formula  space group  system  theory  remark  result
ordered Na₀.₅Li₀.₅TaS₂  #164  -  HSE06 hybrid DFT  -  calculated direct gap E_g,dir 2.029 eV
Ru2NiCu  P4/mmm  -  r2SCAN meta-GGA  -  N(E) within ~0.2 eV of E_F 1.097 states/eV per atom; Fermi velocity averaged over the Fermi surface 3.406 10⁵ m/s
Hf₂Si  #140  cobalt incorporated on the hafnium sublattice (Co_Hf), site fraction 1/16  r2SCAN meta-GGA  -  lattice constant a 6.491 Å; c 5.175 Å; mean dopant-site bond length (CN = 15) 3.125 Å; per-atom volume change ΔV/V_0 -1.933 %
K₄H₄SeS₃  #1  -  HSE06 hybrid DFT  doubtful: it includes the strain energy of another functional's geometry  E_mix (ref. KHSe and KHS, both Cc) 0.237 meV per atom
NbWRu₂Co₄  #99  -  SevenNet-0 (machine-learned potential)  -  cell volume per atom 13.0 Å3/atom
AgAlSe₂(11-20)  #166  film thickness 7.4 Å  r2SCAN meta-GGA  -  average nearest-neighbor distance 2.448 Å; z_max − z_min of the slab's atomic positions 6.966 Å; minimum nearest-neighbour distance 2.407 Å
Ba2SrAg  Pnma  (100) surface, 8.5 Å film  GGA-PBEsol  -  N(E) within ~0.2 eV of E_F 1.215 states/eV per atom
ordered ScHf₀.₅Zr₂.₅N₄  #139  -  GGA-PBEsol  -  cell volume per atom 11.6 Å3/atom
USbTe(100)  #129  film thickness 10.6 Å  r2SCAN meta-GGA  -  vacuum work function 4.15 eV
LiN₃(11-20)  #166  film thickness 8.1 Å  sX-LDA  -  calculated direct gap E_g,dir 4.352 eV
Li₄Mg₄Bi₃As  #215  -  PBEsol+D3  -  harmonic average of the effective mass of holes over crystal directions 0.143 m₀; E_mix (ref. LiMgAs and LiMgBi, both F-43m) 19.72 meV per atom
Tl₂SeI₄(101)  #139  film thickness 5.9 Å  HSE06+BSE  -  lowest direct exciton binding energy 1.516 eV; lowest bright exciton energy 1.737 eV